{"compound": "gaseous SiEtCl3", "system": "name: trichloro(ethyl)silane", "method": "G0W0@ωB97X-D3(BJ)//ωB97X-D3(BJ)", "remark": "not checked against measurements", "EB of occupied level 12 (numbered from the HOMO, degenerate levels grouped) [eV]": 21.2, "EB of occupied level 13 (numbered from the HOMO, degenerate levels grouped) [eV]": 24.8, "EB of occupied level 14 (numbered from the HOMO, degenerate levels grouped) [eV]": 25.4, "EB of occupied level 15 (numbered from the HOMO, degenerate levels grouped) [eV]": 26.4}
{"compound": "the reaction Si2H6* → SiH3SiH2* + H* on Si-terminated CoSi2(111) precovered with 2.7 (Cp) per nm²", "system": "1.49 nm² cell", "method": "optB88-vdW//rev-vdW-DF2", "remark": "the same calculation in rev-vdW-DF2 missed its lab check on clean surfaces' barriers; the layer rearranges into a higher form than its reference, and a lower one may exist; the barrier may be far too high, as the path may not begin at the reactant's lowest pose; the search may have missed a lower arrangement of the layer; DFT didn't follow the whole path", "reverse reaction barrier with respect to separately adsorbed products [eV]": 1.14}
{"compound": "an As dangling bond (backed by two Ga and one Al) with O in place of the As near the interface of Al2O3 on As-terminated GaAs(001)", "system": "1.0 Å into the GaAs from interface 2, the lower As-terminated (001) face of GaAs against Al2O3", "method": "hybrid DFT (HSE06)", "remark": "one site in one model", "net spin magnetic moment in charge state 0 [μ_B]": 0.00, "O–Ga bond length, the shortest bond of the O atom, in charge state 0 [Å]": 1.811, "IAO partial charge on O (charge state 0) [e]": -0.81}
{"compound": "cubic BN (F-43m) doped with Ge on 1.56% of the N sites (1.3×10²¹ cm⁻³)", "system": "neutral dopants in a periodic supercell, lattice constants fixed at the undoped r2SCAN values, 3m site symmetry, without SOC", "method": "TASK on r2SCAN geometries", "remark": "not checked against measurements; another form is close in energy, and other methods may prefer it", "doped-to-pristine valence band velocity ratio with band folding removed, at the level reached by one hole per dopant": 0.85, "unfolded valence-band spectral weight retained at the filling level for one hole per dopant atom [%]": 83, "share of the band on Ge in the valence band at the level that one hole per dopant would reach [%]": 1.1, "valence-band projection onto the replaced host atom prior to doping, at the Fermi level of one hole per dopant [%]": 1.3}
{"compound": "a-In–Ga–Zn–O with cation ratio In:Ga:Zn = 1:4:1", "system": "O atom (bonded to 1 In, 2 Ga and 1 Zn; 3.55 Å from the defect) at interstitial H (charge -1; as H on metal; nearest metals Zn at 1.7 Å, Zn at 1.7 Å, Ga at 2.6 Å, Ga at 3.1 Å and In at 3.3 Å)", "method": "LAK on r2SCAN geometries", "remark": "such values missed their lab check; a learned potential made the glass; usually not the lowest form at this charge", "C_Q(¹⁷O) [MHz]": -3.11}
{"compound": "a-In–Ga–Zn–O with cation ratio In:Ga:Zn = 1:3:6", "system": "O atom (bonded to 4 Zn; 3.19 Å from the defect) at interstitial H (charge +1; as a hydroxyl; nearest metals Ga at 2.4 Å, Zn at 2.6 Å, Zn at 2.6 Å, Ga at 2.8 Å and Zn at 3.1 Å)", "method": "DFT (r2SCAN)", "remark": "such values missed their lab check; a learned potential made the glass; the sign means little, as η is near 1", "C_Q(¹⁷O) [MHz]": -1.82, "EFG asymmetry parameter η": 0.91}
{"compound": "α-Al2O3", "space_group": "R-3c", "system": "Zr on Al's site next to Zr on Al's site, charge -1, spin 1/2, about Ci symmetry, nucleus: Zr with 6 O at 2.07 to 2.23 Å, part of the defect and with the most spin, mean of 2 alike", "method": "DD-PBE0 on HSE06 geometries", "remark": "hardly checked against measurements for such a metal; much of the isotropic part may be the PAW potential's error; the isotropic part is numerically unsure by about 3 MHz; the orbital term is left out, and may be large; the isotropic part lacks core polarization", "isotropic component of the ⁹¹Zr hyperfine tensor [MHz]": 34.8}
{"compound": "acetylacetonate complex Ir(acac)(CO)2* splitting into Ir(acac)(CO)* and CO* on Ir(111) precovered to 11.2 Al per nm²", "system": "1.61 nm² cell, acac: acetylacetonate", "method": "RPBE//rev-vdW-DF2", "remark": "the surface itself rearranges; the search may have missed a lower arrangement of the layer; a lower path, on which other bonds change too, may exist; DFT didn't follow the whole path", "ETS − E(gas-phase reactant) [eV]": -1.32}
{"compound": "cluster of 4 Pd atoms on α-cristobalite SiO2(101) terminated by 2.4 OSi(CH3)3 and 2.4 OH groups per square nanometer", "system": "lowest-lying isomer found, unreacted with the support", "method": "HSE06+D3(BJ)//r2SCAN+rVV10", "remark": "the same calculation in r2SCAN+rVV10 missed its lab check; may include a change of the surface itself; an atom lies within the surface; rests on an intact structure that is metastable against reacting with the surface", "Eb/n relative to isolated adatoms (positive = attractive) [eV]": 0.46, "dissociation energy into adsorbed 2-atom and 2-atom clusters [eV]": 1.36}
{"compound": "aqueous conversion of [Ce(C2H6O7P2)(H2O)6]⁺ (capped square antiprismatic, doublet, ligand bound by 1 alcohol OH and 2 phosphoryl O, protonated at coordinated alcohol O and phosphoryl O ×2) to [Ce(C2H6O7P2)(H2O)5]⁺ (capped trigonal prismatic, doublet, ligand bound by 2 phosphoryl O, protonated at alcohol O and phosphoryl O ×2)", "system": "balanced by liquid water; ligand, in any protonation state: 1-hydroxyethane-1,1-diphosphonate", "method": "LC-ωPBE-D3(BJ)/SMD//B3LYP-D4 with no outer waters", "remark": "not checked against measurements", "change in standard Gibbs free energy at 25 °C [kJ mol⁻¹]": -5.7}
{"compound": "bare C54-TiSi2(001)", "system": "surface Ti atom (bonded to 8 Si, and to O and C of the adsorbate; 0.1 Å above the adsorbate-free surface's top heavy atom) beside reacted Co(CO)3(NO) (split into C3CoO3 (on Si and Ti), N (on Si and Ti) and O (on Si and Ti)), coverage 0.64 per nm²", "method": "r2SCAN on r2SCAN+rVV10 geometries", "remark": "the thin slab distorts; the surface is metastable, as it has a lower form; other products may be lower", "atoms-in-molecules (AIM) charge on Ti in the ground state [e]": 1.36, "Bader charge on core-ionised Ti, counting the hole's positive charge [e]": 0.96}
{"compound": "aqueous cleavage of the Si-Si bond of SiF3-SiH2BH3⁻ (a cluster model of boron-doped silicon) by F⁻", "system": "3 extra explicit H2O, [etchant] = 1 M, associative pathway", "method": "LC-ωPBE-D3(BJ)/SMD//B3LYP-D4", "remark": "this method missed its lab check; continuum solvation is poor at so high a charge", "Gibbs free energy of the reactant complex relative to the separated reactants at 25 °C [kJ mol⁻¹]": 43.4, "ΔG(INT) vs. separated reactants (adduct, 25 °C) [kJ mol⁻¹]": 21.6, "Gibbs energy of the second transition state relative to the separated reactants (Si-O forms, Si-Si breaks and H transfer, 25 °C) [kJ/mol]": 139.1, "ΔG of the product complex vs. separated reactants (25 °C) [kJ mol⁻¹]": -91.4}